First-principles data

compound, space group, case, functional, remark, total (electronic + ionic) dielectric constant, experimental value
tetragonal MgB2Se4, I4/m, -, DFT (PBEsol), -, 12.2, -
monoclinic ScAlO3 (scandium orthoaluminate), P21/m, -, DFT (PBEsol), -, 10.3, -
trigonal ScGaAlN3, P3m1, strained +5.4% in shear between [0001] and [11-20], DFT (PBEsol), -, 51.7, -
rhombohedral HgZn5S4Te2, R3, -, DFT (PBEsol), doubtful, 11.9, -
KHgSe, C2/m, -, DFT (PBEsol), doubtful, 16.7, -
RbCaSbCl6, P312, -, DFT (PBEsol), -, 8.0, -
rhombohedral perovskite lanthanum gallium oxide, -, -, DFT (PBEsol), -, 34.5, "LaGaO3 (distorted perovskite, Pnma): static permittivity 25"
rhombohedral CsBiS2, R3m, -, DFT (PBEsol), -, 35.2, -